DFT results

With optB88-vdW, we obtain for ordered Ti0.5Zr0.5Sn0.5Si0.5O4 (No. 2) (remark: doubtful: the cell and its end members may not have kept one structure) an energy of mixing ΔE_mix (reference states: TiSn2SiO8 and TiZr2SiO8, both in space group C2/m) of 12.52 meV atom⁻¹.